Computed values

Crystal & Symmetry & Case & Functional & Remark & Result \\
\hline
slab model of the tetragonal Hf0.5Zr0.5O2 (001) surface (P42/nmc, free-standing, 6 cation layers) & - & indexed on a 3.6 × 3.6 × 5.2 Å cell, Hf and Zr in alternate planes, with 3 H2O taken up on each face per 26 Å² cell & LDA on r2SCAN+rVV10 geometries & not checked against measurements & energy of the crystal that it was cut from relative to the bulk monoclinic (P21/c) phase 84.5 meV per cation \\
peracetic acid oxidation of the Si-H bond of SiH2F-H in water & - & 3 further explicit waters, etchant at 1 mol/L, multistep oxidation & ωB97M-V/C-PCM//B3LYP-D4 & this method missed its lab check & Gibbs energy of the reactant complex relative to the separated reactants (25 °C) 23.3 kJ/mol; Gibbs energy of the first transition state relative to the separated reactants (Si-O forms and H transfer, 25 °C) 47.3 kJ/mol; Gibbs energy of the intermediate relative to the separated reactants (adduct, 25 °C) 44.3 kJ/mol; Gibbs energy of the second transition state relative to the separated reactants (H-O forms, Si-H breaks, O-O breaks and H transfer, 25 °C) 97.8 kJ/mol; Gibbs energy of the product complex relative to the separated reactants (25 °C) -423.2 kJ/mol \\
NH2/NH-terminated amorphous Si3N4 (4.3 NH2/nm², 4.3 NH/nm²) & - & TaCl5 adsorbed, 1.16 nm² cell & transition-state theory on rev-vdW-DF2//r2SCAN+rVV10 & not checked against measurements; includes a surface proton's move; one patch of a glass that a learned potential made; the slab has a lower form & Arrhenius activation energy of molecular desorption (250 °C) 1.70 eV; log10 of the rate constant of molecular desorption in s⁻¹ (150 °C) -1.9; log10 of the rate constant of molecular desorption in s⁻¹ (250 °C) 2.0; log10 of the rate constant of molecular desorption in s⁻¹ (350 °C) 4.6; log10 of the rate constant of molecular desorption in s⁻¹ (450 °C) 6.5 \\
gaseous CH3CHFCH3 & - & name: 2-fluoropropane & ωB97X-D3(BJ) & - & zero-point energy 2.626 eV \\
AlN (wurtzite), Ca content 16.7% and Hf content 16.7% of cation sites & - & stress-free, one quasi-random Al32Ca8Hf8N48 cell & r2SCAN+rVV10 & - & mean Born effective charge of Al (perpendicular to c) 2.63 e; mean Born effective charge of Al (along c) 2.74 e; mean Born effective charge of Ca (perpendicular to c) 2.18 e; mean Born effective charge of Ca (along c) 2.24 e; mean Born effective charge of Hf (perpendicular to c) 3.49 e; mean Born effective charge of Hf (along c) 3.81 e \\
gaseous WOCl4(SMe2) & - & name: tetrachloro(dimethyl sulfide)oxotungsten & binary-encounter-Bethe (BEB) theory on Hartree-Fock orbitals with an ωB97M-V threshold & not checked against measurements; Hartree-Fock's electronic state may differ from DFT's & total electron-impact ionization cross section at 10 eV 0.0426 Å²; total electron-impact ionization cross section at 12 eV 0.405 Å²; total electron-impact ionization cross section at 15 eV 2.52 Å²; total electron-impact ionization cross section at 20 eV 8.22 Å²; total electron-impact ionization cross section at 30 eV 16.6 Å²; total electron-impact ionization cross section at 50 eV 23.8 Å² \\
Ru(0001) surface with a 1/4 ML p(2×2) oxygen adlayer in hcp hollow sites & - & F atom (bonded to W, and to Ru of the surface; one of 2 alike) of intact adsorbed WF6, coverage 0.99 per nm² & r2SCAN ΔSCF on r2SCAN+rVV10 geometries & not checked against measurements; partly dissociated, with a bond stretched by over 18%; a bond of the surface opens & core-level F 1s binding-energy shift (relative to F bonded to W in gaseous WF6, after adding the adsorbate-free surface's work function) -4.88 eV; initial-state part of the F 1s shift (relative to F bonded to W in gaseous WF6, after adding the adsorbate-free surface's work function) -2.13 eV; final-state (screening) part of the F 1s shift (relative to F bonded to W in gaseous WF6, after adding the adsorbate-free surface's work function) -2.75 eV \\
Pca2_1 HfO2 (100) slab in vacuum (7 cation layers) & - & polar axis c, bare & r2SCAN+rVV10 & not checked against measurements; the k-mesh can miss a band edge & electron affinity (from the bulk band edge, mean of both faces) 3.06 eV \\
bond scission of adsorbed AlF3 that gives AlF2* and F* on iridium (111) & - & - & rev-vdW-DF2 & this method missed its lab check & activation barrier from the adsorbed reactant 1.07 eV; energy of the transition state relative to the gas-phase reactant -0.16 eV \\
amorphous mixed oxide of indium, gallium and zinc in the atomic proportions 3:2:1 & - & O atom (bonded to 1 In, 2 Ga and 1 Zn; to 1 In and 2 Ga without the defect; 3.53 Å from the defect) at an O vacancy (charge 0; the missing O was bonded to 2 In and 1 Zn; nearest metals In at 1.6 Å, In at 2.3 Å, Ga at 2.8 Å, Zn at 2.9 Å and Ga at 3.4 Å) & r²SCAN & such values missed their lab check; a learned potential made the glass & quadrupole coupling C_Q of ¹⁷O -2.00 MHz; field-gradient asymmetry η 0.87 \\
bond scission of adsorbed CH4 that gives CH3* and H* on nickel (111) & - & - & harmonic transition-state theory on optB88-vdW//rev-vdW-DF2 & the same calculation in rev-vdW-DF2 missed its lab check on barriers & log10 of the forward rate constant in s⁻¹ (200 °C) 3.1; log10 of the forward rate constant in s⁻¹ (300 °C) 4.5; log10 of the forward rate constant in s⁻¹ (400 °C) 5.4; log10 of the backward rate constant in s⁻¹ (300 °C, per site at unit coverages) 6.7; log10 of the reaction probability per collision from the gas (300 °C) -6.7 \\
MoI2 & Cmce & - & r2SCAN+rVV10//rev-vdW-DF2 & not checked against measurements & formation energy (from solid Mo and I₂ gas) -0.71 eV/atom \\
CH2CHCH adsorbed on Mo(110) precovered with 9.1 O per nm² & - & 1.75 nm² cell & rev-vdW-DF2 & - & shortest bond from adsorbate C to surface Mo 2.17 Å; longest C-H bond length within the adsorbate 1.11 Å; longest C-C bond length within the adsorbate 1.49 Å \\
diamond cubic Si & - & Re_Si defect, charge 0, spin 1/2, about D2d symmetry, nucleus: Re with 4 Si at 2.37 Å, part of the defect and with the most spin & PBEsol on HSE06 geometries & transition-metal guests' couplings missed their lab check; another electronic state than HSE06's; not a gapped ground state in this method; the orbital term is left out, and may be large & isotropic ¹⁸⁷Re hyperfine coupling a -6.02 MHz; axial ¹⁸⁷Re hyperfine coupling b (A∥ = a + 2b) 1.00 MHz \\
near-interfacial oxygen vacancy in the Al2O3/Ge(001) system & - & 0.4 Å into the amorphous Al2O3 from interface 1, the upper (001) face of Ge against Al2O3, total charge 0, reaction: among the atoms of the O vacancy + H2, a step that breaks Ge-H, Ge-H and Al-O and forms Ge-H, Ge-H, Ge-O, O-Al, Al-O and Al-H & RPBE & one path at one site in one model; not checked against measurements & energy of the initial state relative to the neutral site alone and H2 in the gas 1.16 eV; energy of the final state relative to the neutral site alone and H2 in the gas 1.31 eV \\
zinc-blende InAs & F-43m & Zr on In's site, charge +1, no free-carrier scattering, 1e20 defects/cm³ & r2SCAN + T-matrix and Boltzmann transport & this method missed its lab check on dopants that give free carriers; the defect's scattering is probably a little low; the host's gap nearly or wholly closes in this functional & reduction of the lattice thermal conductivity at 300 K 36 %; added thermal resistivity at 300 K 23 m K/kW \\
ionizing electron–molecule collision e + Ni(PH3) → PH3 + Ni⁺ + 2e in the gas phase & - & - & CCSD(T)//ωB97X-D3(BJ) & not checked against measurements; a large triples correction & thermochemical threshold energy at 0 K 8.90 eV \\
InP & F-43m & Si on P's site at the intrinsic stacking fault on (111), charge -1 & HSE06 on r2SCAN geometries (VASP) & not checked against measurements; uncertain by about 0.005 eV from the potential step across the fault & segregation energy (on the site nearest the fault plane, negative if bound, from the side of the polar fault on which the guest's energy is lower) 0.028 eV; segregation energy (on the lowest site near the fault, negative if bound, from the side of the polar fault on which the guest's energy is lower) 0.004 eV \\
aqueous cleavage of the Si-H bond of Si(OSiH3)3-H (a cluster model of silicon's native oxide) by OH⁻ with N(CH3)4⁺ & - & 3 further explicit waters, etchant at 1 mol/L, its parts already together, associative path & ωB97M-V/C-PCM//B3LYP-D4 & this method missed its lab check & Gibbs energy of the reactant complex relative to the separated reactants (25 °C) 37.6 kJ/mol; Gibbs energy of the first transition state relative to the separated reactants (Si-O forms, 25 °C) 38.9 kJ/mol; Gibbs energy of the first intermediate relative to the separated reactants (adduct, 25 °C) -14.6 kJ/mol; Gibbs energy of the second transition state relative to the separated reactants (Si-H breaks, 25 °C) 43.3 kJ/mol; Gibbs energy of the second intermediate relative to the separated reactants (with the bond broken and a new group on the center, 25 °C) 8.1 kJ/mol; Gibbs energy of the third transition state relative to the separated reactants (H transfer, 25 °C) 23.4 kJ/mol \\
Cu & Fm-3m & Zn on Cu's site at the 1/2⟨110⟩ 60° dislocation, Burgers vector 1/2⟨110⟩, line along ⟨110⟩, glide plane (111), one defect per 7.6 Å of line & PBEsol & the same calculation in r2SCAN missed its lab check & binding energy to the dislocation (positive if they attract) 0.09 eV \\
Ti(CH3CH(CH3)O)4 adsorbed on Al-terminated γ-TiAl(110) & - & - & r2SCAN+rVV10//rev-vdW-DF2 & the same calculation in rev-vdW-DF2 missed its lab check on binding energies; the slab's lower magnetic state isn't used & harmonic free energy of adsorption at 10 Pa (200 °C) -1.69 eV; harmonic free energy of adsorption at 10 Pa (300 °C) -1.30 eV; harmonic free energy of adsorption at 10 Pa (400 °C) -0.92 eV \\
the reaction CCHCHCHC* → CHCHC* + CHC* on Si-terminated NiSi2(111) & - & - & RPBE//rev-vdW-DF2 & not checked against measurements; the surface itself rearranges & reaction energy (each species adsorbed separately) 0.32 eV \\
two-atom system of uncharged Al and I in free space & - & lowest electronic state found, relative to the separate atoms & scalar-relativistic PBE0 & not checked against measurements & interaction energy (1.2 Å apart) 57.32 eV; interaction energy (1.3 Å apart) 39.67 eV; interaction energy (1.4 Å apart) 26.97 eV; interaction energy (1.5 Å apart) 17.70 eV; interaction energy (1.6 Å apart) 10.95 eV; interaction energy (1.8 Å apart) 2.684 eV \\
amorphous Ga-Zn oxide (Ga:Zn = 1:5) & - & O atom (bonded to 4 Zn at 1.91 to 1.97 Å), defect-free, quenched sample 1 & HSE06 on r2SCAN geometries & such values missed their lab check; a learned potential made the glass & quadrupole coupling C_Q of ¹⁷O 1.01 MHz \\